Computed values

gaseous Ru(C6H6)2⁻, rearranged, anion of: bis(benzene)ruthenium / ωB97M-V//ωB97X-D3(BJ) (remark: the ion is at best metastable) / multiplicity of the most stable spin state 2